First-principles data

Au2Sc2SeS3 (space group Cm)
functional: HSE06 hybrid DFT
mean bond length between the Sc site and its 4 nearest neighbours: 2.526 Å

Ag3ScIn2Te6 (space group C2)
functional: r2SCAN meta-GGA
mean bond length between the Sc site and its 4 nearest neighbours: 2.810 Å